Computed values

Q: What does MS1 give for Y substituting for Pu in PuH3 [P63/mmc] (1 in 6) (remark: not the ground state; doubtful: it includes the strain energy of another functional's geometry)?
A: The substitutional energy is -1.21 eV.

Q: What does DFT-LDA give for phosphorus incorporated on the tellurium sublattice (PTe) in NiAs-type palladium monotelluride (substituted fraction x = 1/16) (remark: doubtful: it includes the strain energy of another functional's geometry)?
A: The substitutional energy is 0.56 eV.

Q: What does PET-MAD-S 1.6 (machine-learned potential) give for scandium incorporated on the aluminum sublattice (ScAl) (6-fold site) in theta-alumina [C2/m] (substituted fraction x = 1/24)?
A: The substitutional energy is -0.92 eV.

Q: What does rVV10 give for calcium incorporated on the tin sublattice (CaSn) in 4H-tin disulfide (substituted fraction x = 1/8)?
A: The substitutional energy is -0.64 eV.

Task: estimate the MACE-MPA-0 (machine-learned potential) result for Zr substituting for Hf in Hf2CSn [R-3m] (1 in 14).
Answer: substitutional energy -0.01 eV

Task: estimate the PET-OMat-S (machine-learned potential) result for zinc incorporated on the cobalt sublattice (ZnCo) in Heusler MnCo2Si [Fm-3m] (substituted fraction x = 1/16).
Answer: substitutional energy 1.61 eV

Q: What does hybrid DFT (HSE06) give for tin incorporated on the germanium sublattice (SnGe) (5-fold site) in ThIr2Ge2 (thorium iridium germanide) [Cmme] (substituted fraction x = 1/12)?
A: The substitutional energy is 0.92 eV.

Q: What does DFT (PBEsol) give for chlorine incorporated on the bromine sublattice (ClBr) in CuGaBr4 (copper gallium bromide) [I-4] (substituted fraction x = 1/20)?
A: The substitutional energy is -0.24 eV.